Calculated properties

Q: What does GGA-PBE give for the neutral V_O defect (next to 1 Ge and 2 Sn) in SnGeO4 (P21/c) (24-atom cell)?
A: The average outward movement of the atoms coordinating the defect site is -0.035 Å.

Task: estimate the r²SCAN result for the neutral Au_Li defect in CdAuLi2 (Fm-3m) (32-atom cell).
Answer: average outward movement of the atoms coordinating the defect site 0.093 Å and largest atomic shift in the host crystal 0.104 Å